{"formula": "ZnLiHf", "sg": "P-6m2", "case": "fixed HfCuZn cell", "xc": "HSE03", "computed bandgap energy [eV]": 0.00}
{"formula": "SrCuNiP2", "sg": "I-4m2", "xc": "optB88-vdW", "DOS within ~0.2 eV of EF [states/eV per atom]": 0.318}
{"formula": "Pt3Pd3La4Ca2", "sg": "I4/mmm", "xc": "PET-OMat-S (machine-learned potential)", "K0 [GPa]": 64}
{"formula": "AuCuIn4", "sg": "I422", "xc": "PET-OMat-S (machine-learned potential)", "softest optical mode frequency at q = 0 (negative if unstable) [1/cm]": 32.45}
{"formula": "TiAl3-type InPd3", "sg": "I4/mmm", "case": "+2.25% uniaxial deformation along [110], cell otherwise fixed", "xc": "LAK", "DOS within ~0.2 eV of EF [states/eV per atom]": 0.340, "mean carrier speed at the Fermi energy [10⁵ m/s]": 7.713}
{"formula": "Al2PSb", "sg": "R3m", "xc": "r²SCAN", "enthalpy of formation [eV atom⁻¹]": -0.42}
{"formula": "GaPt6Hf", "sg": "P4/mmm", "xc": "PET-OMat-S (machine-learned potential)", "arithmetic mean of the Voigt and Reuss shear moduli [GPa]": 72.59, "Young's modulus E in the Hill approximation [GPa]": 195.0, "elastic modulus C11 [GPa]": 328.4, "elastic modulus C12 [GPa]": 122.0, "elastic modulus C13 [GPa]": 170.0, "elastic modulus C33 [GPa]": 283.1}
{"formula": "Sn2Ge3S2Te3", "sg": "Cm", "case": "-1% strain applied along the [100] axis", "xc": "PET-MAD-S 1.6 (machine-learned potential)", "remark": "without LO-TO splitting", "ω_max(Γ) [1/cm]": 258}